DFT results

Lu4Al2O9 (P21/c) by DFT-r2SCAN → crystal density 7.70 g/cm³, E$_{hull}$ (compound itself excluded from the hull) 41 meV/atom, cohesive energy 7.00 eV atom⁻¹
Sr$_4$GeTe$_2$ (Cc, #9), (100) facet by r2SCAN+rVV10 (remark: may be polar) → surface formation energy 0.7 J/m^2
CsScO$_2$ (P6$_3$/mmc, #194), (0001) facet by HSE06, as a correction to r2SCAN → ionization energy of the lowest-energy surface (HSE06) 2.22 eV, E$_{vac}$ − E$_C$ (HSE06) -1.58 eV
CuAu-ordered In$_{0.5}$Ga$_{0.5}$Sb (P$\bar{4}$m2, #115) by DFT-HSE06 → computed E$_g$^dir 0.40 eV, computed band gap including spin-orbit coupling 0.14 eV; vs experiment: In0.5Ga0.5Sb (alloy, F-43m): band gap 0.34 eV
BaRhAl$_4$ (Pmma, #51), face: (0 0 1) by DFT-r2SCAN → surface energy of the most stable (001) termination 0.30 J/m^2, electron work function ϕ of the (001) facet in its energetically favoured termination 2.24 eV
NaAcTe$_2$ (R$\bar{3}$m, #166) by G0W0@r2SCAN → computed E$_g$ (G0W0) 2.77 eV
ReCo2Ni2 (C2/m) by DFT-r2SCAN → formation energy per atom 0.1 eV atom⁻¹
HeLa$_8$N$_8$ (F$\bar{4}$3m, #216) by DFT-r2SCAN → net spin moment 0.0 μB/atom